First-principles data

| Formula | Space group | Functional | ΔHf [eV per atom] | measured |
|---|---|---|---|---|
| Cu5Mn2O18P4 | #5 | r2SCAN+U | -1.9 | - |
| BiTm2Cs3Te6 | #12 | r2SCAN+rVV10 | -1.3 | - |
| Al2CuHf6 | #189 | r2SCAN meta-GGA | -0.3 | - |
| BaFrPSe4 | #11 | r2SCAN+rVV10 | -1.2 | - |
| PbNpF6 | Fm-3m | r2SCAN+U | -3.4 | - |
| (NH4)2Fe3(P2O7)2·2H2O | #14 | r2SCAN+U+rVV10 | -1.6 | - |
| Sn6Ru4Y | #121 | r2SCAN meta-GGA | -0.3 | - |
| Ti3CoN | Cmcm | r2SCAN meta-GGA | -1.0 | - |
| Rb2ZnGeSe4 | I-42m | r2SCAN+rVV10 | -1.0 | - |
| Sb2S3O12 | #148 | r2SCAN meta-GGA | -1.4 | Sb2S3O12 (P21/c): formation enthalpy -2402.5 kJ/mol (298 K) |
| LaAs2P | #6 | r2SCAN meta-GGA | -0.9 | - |
| ScI2 | #186 | r2SCAN+rVV10 | -1.3 | - |
| Mn2Ca2O5 | #46 | r2SCAN+U | -2.6 | - |
| PdRu2La4 | #43 | r2SCAN meta-GGA | -0.4 | - |
| Ni5Mn4Si3 | #38 | r2SCAN meta-GGA | -0.5 | - |
| Re3Te4Cl | #2 | r2SCAN+rVV10 | -0.3 | - |
| Cu2Tl2RbF7 | #139 | r2SCAN+U | -2.1 | - |
| Zn14AgZr | #38 | r2SCAN meta-GGA | 0.0 | - |
| Ca3LaSb3 | P213 | r2SCAN+rVV10 | -1.3 | - |
| RbCaNbS4 | P21/m | r2SCAN+rVV10 | -1.6 | - |
| Ba4BiSbO | Cmcm | r2SCAN+rVV10 | -1.8 | - |
| Ga2Cu2Sr3 | #57 | r2SCAN meta-GGA | -0.3 | - |
| Sr13Si14O | #12 | r2SCAN meta-GGA | -0.7 | - |
| Cd2P3I | #15 | r2SCAN meta-GGA | -0.3 | - |
| SnMgCa | #129 | r2SCAN meta-GGA | -0.6 | - |
| C12H10Cl3NO3S | P21/m | r2SCAN+rVV10 | -0.3 | - |
| CaAgAuIn | F-43m | r2SCAN meta-GGA | -0.5 | - |
| KMn5(SeO3)6 | C2/c | r2SCAN+U | -1.5 | - |
| ThCr2NaO8 | #119 | r2SCAN+U | -2.4 | - |
| CoSc4Sb | #15 | r2SCAN meta-GGA | -0.5 | - |
| Ti4Zr2C3Sb3 | #15 | r2SCAN meta-GGA | -0.8 | - |
| Pu4NaO12 | #2 | r2SCAN+U | -2.6 | - |